First-principles data

| crystal | space group | case | theory | remark | result |
|---|---|---|---|---|---|
| MnCo3Ga4 | P4/mmm | Ir substituting for Co (8-fold site), 1 in 12 | r²SCAN+rVV10 | doubtful: the cells may be in different spin or electronic states, so their differences needn't come from the stated change | ΔE_sub -0.59 eV |
| ZrAu | P4/nmm | Ag substituting for Au, 1 in 16 | GGA-PBEsol | - | DOS near EF (about ±0.4 eV) 0.542 states/eV per atom |
| Sr₃CaY₂O₆ | Cm | - | MACE-MPA-0 (machine-learned potential) | - | V/N 16.2 Å3/atom |
| InAl₅N₄P₂ | Cm | neutral aluminum vacancy (site 1 of 5), supercell of 36 atoms | optB88-vdW | - | DOS near EF (about ±0.4 eV) 0.058 states/eV per atom |
| Y₂NbIr₃ | P6₃/mmc | tantalum replacing niobium, substitution level 1/6 | HSE06 hybrid DFT | - | ΔE_sub -0.26 eV |
| Zr₅Ti₄Ir₄ | I4/m | - | DFT-LDA | doubtful: it includes the strain energy of another functional's geometry | formation enthalpy -0.60 eV per atom |
| MgYAu₄Zn₂ | R3̄m | - | HISS | - | DOS near EF (about ±0.4 eV) 0.304 states/eV per atom |
| Hf₂Zr₃S₇Se₃ | - | vanadium replacing hafnium (next to 2 S and 4 Se) in a sheet, substitution level 1/4 | GGA-PBEsol | doubtful: the cell isn't fully relaxed | workfunction 5.68 eV |
| HfTi3C2N2 | R-3m | neutral Hf-on-Ti antisite (next to 3 C and 3 N), 32-atom cell | PBEsol+DMFT | - | largest paramagnetic-state d-shell local moment at long times 0.129 Bohr magnetons; instantaneous d-shell moment (maximum over sites) 1.472 Bohr magnetons |
| Na16Ba6N | Im-3m | neutral Ba interstitial, 46-atom cell, from the pure elements | DFT-LDA | doubtful: it includes the strain energy of another functional's geometry | formation enthalpy 0.27 eV |
| Y₅ZrSb₆ | C2/m | (010) surface plane, 12.8 Å thick film | HSEsol | - | calculated Eg 0.00 eV |
| Ba₂CuSi₃ | Fmmm | - | r²SCAN+rVV10 | - | calculated Eg 0.00 eV |
| dicobalt germanide | P4/nmm | (001) surface plane, 11.7 Å thick film | GGA-PBEsol | - | surface energy 1.34 J m⁻² |
| ZrMn₆Ge₆ | P6/mmm | - | PBEsol+DMFT | - | largest paramagnetic-state d-shell local moment at long times 1.662 Bohr magnetons; instantaneous d-shell moment (maximum over sites) 2.465 Bohr magnetons |
| MoPt₇N₁₆ | P1 | pair in the close arrangement | r2SCAN meta-GGA | - | total spin magnetic moment of the cell 2.019 Bohr magnetons |
| LiVSi₂O₆ pyroxene | - | (001) surface plane, 9.9 Å thick film | r²SCAN+D3(BJ) | - | maximum site-projected spin moment 1.595 Bohr magnetons |
| double perovskite Ba₂MgMoO₆ | - | sodium replacing magnesium, substitution level 1/4 | r2SCAN meta-GGA | - | unit cell dimension a 8.152 Å; avg. dopant–NN distance (6 neighbors) 2.205 Å; lattice volume change on a per-atom basis 2.128 % |
| Hg₈MgCdSe₈Te₂ | C2 | - | r2SCAN meta-GGA | - | mixing energy relative to Hg₄CdSe₄Te and Hg₄MgSe₄Te in the Imm2 structure 0.285 meV/atom |
| Hf₂Ti₅N₇ | R3̄m | - | GGA-PBEsol | - | DOS near EF (about ±0.4 eV) 0.383 states/eV per atom |
| InAl₂NAs₂ | P3m1 | (112̄0) surface plane, 5.8 Å thick film | r²SCAN+rVV10 | - | ionization potential (IP) 5.36 eV |
| Ge₃Si₂ | I4̄m2 | neutral silicon vacancy (site 2 of 2), supercell of 30 atoms | r2SCAN meta-GGA | - | avg. 1NN radial relaxation around the defect (+ outward, − inward) -0.125 Å; displacement d_max of the most displaced host atom 0.139 Å |
| HfRu₃C | Pm3̄m | neutral antisite hafnium on the ruthenium sublattice, supercell of 40 atoms | r²SCAN+SOC | - | DOS near EF (about ±0.4 eV) 0.352 states/eV per atom |
| FeBi2HfO6 | P21/c | (010) surface, 12.0 Å film | r²SCAN+rVV10 | - | magnetization M 0.40 Bohr magnetons per atom |
| AgMnSe₂ | P3̄m1 | (101̄0) surface plane, 13.0 Å thick film | PBEsol+DMFT | - | largest paramagnetic-state d-shell local moment at long times 4.056 Bohr magnetons; instantaneous d-shell moment (maximum over sites) 4.156 Bohr magnetons |
| Cu6Zn3Sn3S8Se4 | Cm | Ga substituting for Zn (site 1 of 3), 1 in 6 | r2SCAN meta-GGA | - | unit cell dimension a 7.815 Å; b 7.812 Å; lattice parameter c 16.96 Å; avg. dopant–NN distance (4 neighbors) 2.335 Å; lattice volume change on a per-atom basis 0.632 % |
| CsRbAg₂HfSe₄ | P2 | neutral hafnium vacancy, 36-atom cell, chemical potentials of the pure elements | r2SCAN meta-GGA | - | formation enthalpy 7.05 eV |
| AuSi7C8 | Cm | close pair | r2SCAN meta-GGA | - | unit cell dimension a 10.38 Å; b 12.39 Å; lattice parameter c 7.456 Å; minimum distance between the two gold atoms 2.836 Å |
| VNbO4 | Cmm2 | (100) surface, 13.1 Å film | HSE06 hybrid DFT | - | workfunction 5.05 eV |
| MgNi₂P₂ | I4/mmm | - | PBEsol+DMFT | - | largest paramagnetic-state d-shell local moment at long times 0.042 Bohr magnetons; instantaneous d-shell moment (maximum over sites) 0.954 Bohr magnetons |
| AuSbTe₂ | Cmmm | neutral gold self-interstitial, supercell of 32 atoms | MVS | - | DOS near EF (about ±0.4 eV) 0.372 states/eV per atom |
| Sn₃Ge₅Se₅Te₃ | Pm | neutral tin vacancy (next to 3 Se), 32-atom cell, chemical potentials of the pure elements | PET-MAD-S 1.6 (machine-learned potential) | doubtful: it includes the strain energy of another functional's geometry | formation enthalpy 1.60 eV |
| Ca₂Au₂PSb | P3m1 | - | PET-OMat-S (machine-learned potential) | - | Voigt–Reuss–Hill shear modulus 25.35 GPa; Young's modulus E in the Hill approximation 65.79 GPa; elastic stiffness c11 121.2 GPa; elastic stiffness c12 65.57 GPa; elastic stiffness c13 27.96 GPa; elastic stiffness c33 57.04 GPa |